First-principles data

At the vdW-DF3-opt2 level, ordered Mg0.25Zn0.75Se [P-43m, No. 215] (with the lattice vectors of MgZn3S4) shows a theoretical minimum direct band gap of 2.008 eV.
At the DFT-PBEsol level, ordered Cd0.125Zn0.875Se0.25Te0.75 [Pmm2, No. 25] ((010) biaxial strain, ε = +0.8%) (remark: doubtful) shows a mean electronic dielectric constant ε_∞ of 8.889 and a long-wavelength index of refraction (isotropic average) of 2.981.